First-principles data

formula, space group, method, D(EF) [per eV per atom]
hexagonal Ca2La3Ge3, "P63/mcm, hexagonal", DFT (r2SCAN), 0.11
hexagonal SrMgGe, "P-62m, hexagonal", DFT (r2SCAN), 0.015
orthorhombic Cu3Ag, "Pmma, orthorhombic", DFT (r2SCAN), 0.27
hexagonal CaMn6Ge6, "P6/mmm, hexagonal", DFT (r2SCAN), 0.39